Calculated properties

Formula & Space group & Case & Theory & Remark & Direction-averaged hole mass mh (harmonic mean) [m_0] \\
\hline
SnSSe & P3m1, trigonal & two-dimensional structure, number of layers: 1 & LDA & - & 0.332 \\
W4S7Te & Cm & - & PBE+D3(BJ) & - & 0.755 \\
SnGeS4 & - & two-dimensional structure & PBEsol & - & 0.496 \\
SnSi2Ge3 & I-4m2, tetragonal & - & LDA & doubtful: the gap is so narrow that the bands may be inverted & 0.076 \\
ZrHfS2Se2 & Cm, monoclinic & two-dimensional structure, number of layers: 1 & PBE+D3(BJ) & - & 0.203 \\
SnGeSe4 & - & two-dimensional structure & PBE+D3(BJ) & doubtful: the gap is so narrow that the bands may be inverted & 0.317 \\
Hf3Si3N8 & Imm2 & - & LDA & doubtful & 2.480 \\
Mg5HgS4Se2 & Cm, monoclinic & - & r²SCAN+D4 & - & 0.621 \\